* Mg6Ir2Pd (P-3m1, trigonal): r²SCAN volume 16.6 Å³ per atom
* VMoPt4 (Pmmm): r²SCAN volume 14.8 Å³ per atom
* Li3SrP2 (C2/m, monoclinic): r²SCAN volume 18.3 Å³ per atom
* Pb2CdO2ICl (Cm, monoclinic): r2SCAN+rVV10 volume 23.6 Å³ per atom